{"compound": "KAgBr2 (potassium silver bromide)", "space_group": "Pmmm, no. 47", "system": "superlattice, 3/3 stacking", "method": "DFT-PBEsol", "ρ_calc [g/cm^3]": 4.493, "mean NN distance [Å]": 2.914, "unit-cell edge length a [Å]": 4.204, "unit-cell parameter b [Å]": 6.236, "length of lattice vector c [Å]": 12.97, "average distance d_avg from K to the 6 nearest atoms [Å]": 3.189}
{"compound": "ZrNbAl intermetallic", "space_group": "P4/nmm, no. 129", "method": "DFT (r2SCAN)", "ρ_calc [g/cm^3]": 6.022, "mean NN distance [Å]": 2.800, "unit-cell edge length a [Å]": 3.880, "length of lattice vector c [Å]": 7.733, "average distance d_avg from Al to the 9 nearest atoms [Å]": 2.837}
{"compound": "ordered Ta1.5Nb1.5Te", "space_group": "R-3, no. 148", "system": "superlattice, 2/2 stacking", "method": "DFT (r2SCAN)", "ρ_calc [g/cm^3]": 12.21, "mean NN distance [Å]": 2.708, "unit-cell edge length a [Å]": 7.451, "length of lattice vector c [Å]": 18.27, "average distance d_avg from Nb to the 14 nearest atoms [Å]": 3.064, "average distance d_avg from Ta to the 14 nearest atoms [Å]": 3.061}
{"compound": "Nb10CuAg intermetallic", "space_group": "Cmmm, no. 65", "system": "superlattice, 1/1 stacking", "method": "DFT (r2SCAN)", "ρ_calc [g/cm^3]": 8.747, "mean NN distance [Å]": 2.782, "unit-cell edge length a [Å]": 4.600, "unit-cell parameter b [Å]": 13.44, "length of lattice vector c [Å]": 6.759, "average distance d_avg from Cu to the 14 nearest atoms [Å]": 3.001}
{"compound": "YS2 (yttrium sulfide)", "space_group": "Immm, no. 71", "observed": "YS2 (phase not stated): density = 4.35 g/cm³ (x-ray)", "method": "DFT (r2SCAN)", "ρ_calc [g/cm^3]": 3.731, "mean NN distance [Å]": 2.481, "unit-cell edge length a [Å]": 3.948, "unit-cell parameter b [Å]": 5.392, "length of lattice vector c [Å]": 12.79, "average S nearest-neighbor distance [Å]": 2.388}
{"compound": "MnCrS4", "space_group": "P-6m2", "system": "1 + 1 superlattice", "method": "rev-vdW-DF2", "ρ_calc [g/cm^3]": 4.036, "mean NN distance [Å]": 2.277, "unit-cell edge length a [Å]": 3.049, "length of lattice vector c [Å]": 12.02, "average distance d_avg from Cr to the 6 nearest atoms [Å]": 2.289, "average distance d_avg from Mn to the 6 nearest atoms [Å]": 2.265}
{"compound": "CeZrS4 (cerium zirconium sulfide)", "space_group": "P4/mmm, no. 123", "system": "superlattice, 1/1 stacking", "method": "DFT (r2SCAN)", "ρ_calc [g/cm^3]": 4.547, "mean NN distance [Å]": 2.742, "unit-cell edge length a [Å]": 4.513, "length of lattice vector c [Å]": 6.446, "average distance d_avg from Ce to the 8 nearest atoms [Å]": 2.822, "average distance d_avg from Zr to the 8 nearest atoms [Å]": 2.725}
{"compound": "Ti4CdAu intermetallic", "space_group": "P4/mmm, no. 123", "system": "superlattice, 1/1 stacking", "method": "DFT (r2SCAN)", "ρ_calc [g/cm^3]": 7.868, "mean NN distance [Å]": 2.840, "unit-cell edge length a [Å]": 2.903, "length of lattice vector c [Å]": 12.54, "average distance d_avg from Au to the 12 nearest atoms [Å]": 2.879, "average distance d_avg from Cd to the 12 nearest atoms [Å]": 3.043}
{"compound": "Sr3Ca3SeTeS4", "space_group": "C2, no. 5", "system": "superlattice, 2/2 stacking", "method": "hybrid DFT (HSE06)", "ρ_calc [g/cm^3]": 3.624, "mean NN distance [Å]": 2.918, "unit-cell edge length a [Å]": 7.390, "unit-cell parameter b [Å]": 12.80, "length of lattice vector c [Å]": 14.13, "β (conventional cell) [deg]": 100.1}
{"compound": "LiIr2Si (lithium iridium silicide)", "space_group": "Fm-3m, no. 225", "method": "DFT (r2SCAN)", "ρ_calc [g/cm^3]": 14.51, "mean NN distance [Å]": 2.498, "unit-cell edge length a [Å]": 5.769, "average distance d_avg from Ir to the 8 nearest atoms [Å]": 2.498}
{"compound": "MgCdTeSe", "space_group": "Cm", "system": "2 + 2 superlattice", "method": "DFT (r2SCAN)", "ρ_calc [g/cm^3]": 5.788, "mean NN distance [Å]": 2.809, "unit-cell edge length a [Å]": 13.60, "unit-cell parameter b [Å]": 4.093, "length of lattice vector c [Å]": 7.185, "β (conventional cell) [deg]": 99.97}
{"compound": "ordered SrAl0.5In0.5Bi2", "space_group": "P4/mmm, no. 123", "system": "superlattice, 1/1 stacking", "method": "DFT (r2SCAN)", "ρ_calc [g/cm^3]": 7.830, "mean NN distance [Å]": 3.465, "unit-cell edge length a [Å]": 7.112, "length of lattice vector c [Å]": 4.834, "average distance d_avg from In to the 12 nearest atoms [Å]": 3.542, "average distance d_avg from Al to the 12 nearest atoms [Å]": 3.479}
{"compound": "Ba3STeSe", "space_group": "P2/c", "system": "2 + 2 superlattice", "method": "hybrid DFT (HSE06)", "ρ_calc [g/cm^3]": 4.808, "mean NN distance [Å]": 3.270, "unit-cell edge length a [Å]": 11.60, "unit-cell parameter b [Å]": 9.464, "length of lattice vector c [Å]": 8.188, "β (conventional cell) [deg]": 90.16}
{"compound": "HfNbSi (hafnium niobium silicide)", "space_group": "Ima2, no. 46", "method": "DFT (r2SCAN)", "ρ_calc [g/cm^3]": 9.578, "mean NN distance [Å]": 2.662, "unit-cell edge length a [Å]": 5.156, "unit-cell parameter b [Å]": 6.359, "length of lattice vector c [Å]": 6.334, "average distance d_avg from Nb to the 15 nearest atoms [Å]": 3.093}
{"compound": "ordered ScTe0.5Se0.25S0.25", "space_group": "R3m, no. 160", "system": "superlattice, 2/2 stacking", "method": "DFT (r2SCAN)", "ρ_calc [g/cm^3]": 5.157, "mean NN distance [Å]": 2.723, "unit-cell edge length a [Å]": 3.857, "length of lattice vector c [Å]": 81.87, "average distance d_avg from S to the 6 nearest atoms [Å]": 2.613, "average distance d_avg from Se to the 6 nearest atoms [Å]": 2.700}
{"compound": "CoPd2InSb (cobalt palladium indium antimonide)", "space_group": "P-6m2, no. 187", "method": "DFT-PBEsol", "ρ_calc [g/cm^3]": 9.925, "mean NN distance [Å]": 2.607, "unit-cell edge length a [Å]": 4.245, "length of lattice vector c [Å]": 5.450, "average distance d_avg from Pd to the 11 nearest atoms [Å]": 2.788}